Na-In compound NaIn3 (I4/mmm, no. 139)
functional: WC
density of states within about 0.2 eV of the Fermi level: 0.427 states/eV per atom
mean Fermi velocity: 10.12 10⁵ m/s

La3SbBi2 (P-3m1)
functional: HSE06
calculated band gap: 0.00 eV

CaO2 (calcium oxide) (C2/c, no. 15)
functional: r2SCAN
volume: 12.4 Å³ per atom

NaMnCl3 (sodium manganese chloride) (R-3, no. 148)
functional: r2SCAN+rVV10
magnetic moment: 1.00 μB per atom

InGaSb2 (indium gallium antimonide) (P-4m2, no. 115)
functional: PBEsol
remark: without LO-TO splitting
highest zone-center phonon: 207 cm⁻¹

Ir-Zn-Al compound Ir2ZnAl (P4/mmm, no. 123)
functional: r2SCAN+SOC
formation energy: -0.65 eV per atom

AgZn3InTe5 (silver zinc indium telluride) (P1, no. 1)
functional: PBEsol
electron effective mass: 0.06 electron masses

Mo3GaC2 (P63/mmc)
functional: vdW-DF-cx
density of states within about 0.4 eV of the Fermi level: 0.671 states/eV per atom

InGa3P4 (indium gallium phosphide) (Pm, no. 6), at 1.5 GPa
functional: PBE0
calculated smallest direct gap: 2.572 eV

Sn3TeSe5 (R3), on the lattice of Pt3TeSe5
functional: MGGAC
density of states within about 0.2 eV of the Fermi level: 0.094 states/eV per atom

Mn3Sn2Al (Cmmm)
functional: PET-OMat-S (machine-learned potential)
remark: not the ground state
bulk modulus: 54 GPa

Zr3S4Te2 (P3m1), -3% biaxial strain in the (0001) plane, other dimensions held
functional: HSE12s
calculated band gap: 0.00 eV

InFeF6 (P-1)
functional: PBEsol0
calculated band gap: 5.83 eV

SrLa2S2F4 (I4/mmm), -0.5% biaxial strain in the (001) plane
functional: r2SCAN
lowest optical phonon at the zone centre (negative if imaginary): 73.68 cm⁻¹

TiRhSb (F-43m), on the lattice of TiRhBi
functional: PBEsol
calculated smallest direct gap: 1.548 eV

La2HfO5 (lanthanum hafnium oxide) (C2/c, no. 15)
functional: HSE06
calculated band gap: 4.86 eV

Zr-Co-Ni compound Zr2CoNi (P21/m, no. 11)
functional: EAM (force field)
remark: doubtful: it relaxed to a cell whose proportions differ from the given one's by over 8%
volume: 16.0 Å³ per atom

VWGe4 (C2/m)
functional: optB88-vdW
density of states within about 0.2 eV of the Fermi level: 0.392 states/eV per atom

Cd4Zn2Se5Te (Cm, no. 8)
functional: LDA
remark: doubtful: it includes the strain energy of another functional's geometry
formation energy: -0.50 eV per atom

CaY2Pt2Au (I4mm)
functional: revTPSS
remark: doubtful: it includes the strain energy of another functional's geometry
energy of mixing from CaY2Au3 and CaY2Pt3 in the P4/mmm structure: 6.003 meV/atom

GaP (gallium phosphide) (I4/m, no. 87), at 1 GPa
functional: r2SCAN
density of states within about 0.2 eV of the Fermi level: 0.338 states/eV per atom

TiRhAs (titanium rhodium arsenide) (F-43m, no. 216), +1% uniaxial strain parallel to [111]
functional: B1WC
calculated band gap: 1.74 eV

Cu-Al-Bi compound CuAlBi (P63mc, no. 186)
functional: r2SCAN
volume: 21.5 Å³ per atom

BaZnGaSi2 (barium zinc gallium silicide) (I-4m2, no. 119)
functional: rev-vdW-DF2
calculated band gap: 0.00 eV